* InGaZnO4 (amorphous, low density, 5.53 g/cm³), O atom (bonded to 2 In and 1 Ga at 1.84 to 2.15 Å), defect-free, quenched sample 6: r²SCAN with semicore states (remark: such values missed their lab check; a learned potential made the glass) quadrupole coupling C_Q of ¹⁷O 4.95 MHz